| Formula | System | Method | Closest Si-Al approach [angstrom] | Grain boundary expansion relative to the clean boundary, measured along the boundary normal [angstrom] |
|---|---|---|---|---|
| fcc Al Σ5 (210)[001] symmetric tilt grain boundary with Si segregant | Al-site substitution, solute areal density 2.8 nm⁻² | r²SCAN | 2.47 | -0.11 |